Calculated properties

CsCl-type RuAl(110) / one sheet of h-BN / CsCl-type RuAl(110) junction, listed from the bottom up, matched at 5:12:5 surface cells, strained by up to 1.4%, each crystal's close-packed rows turned from the last one's by 5° then 5°, taking the sheet's zigzag rows by vdW-DF-cx (remark: the same calculation in r2SCAN missed its lab check; an idealized interface; a layer is distorted or partly rebuilt) -> work of adhesion (between the lower RuAl and the h-BN) 0.97 J/m²
the bcc V(110) / bcc W(110) junction, listed from the bottom up, matched at 9:8 surface cells, strained by up to 0.1%, each crystal's close-packed rows turned from the last one's by 19° by DFT-PBEsol (remark: the same calculation in r2SCAN missed its lab check; an idealized interface) -> W_ad of the V/W interface with V below 5.76 J m⁻²